free-standing (101) slab of tetragonal (P42/nmc) ZrO2 with 5 cation layers, Miller indices refer to a 3.6 × 3.6 × 5.2 Å cell, 1 O per 45 Å² cell on each surface replaced by 2 Cl each by r2SCAN on r2SCAN+rVV10 geometries (remark: not checked against measurements) -> surface energy σ (mean of both faces, relative to the crystal and free HCl and H2O at 0 K) 0.51 J m-2, energy with respect to the bulk monoclinic (P21/c) phase and isolated HCl and H2O molecules at 0 K 224.8 meV per cation, energy of the uncleaved crystal above the bulk monoclinic phase (space group P21/c) 79.8 meV per cation, E_sub per substitution of 2 Cl for one O on the pristine slab, using HCl and producing H2O (negative when energetically favoured) -2.065 eV, magnitude of the vacuum-level step across the film 0.00 eV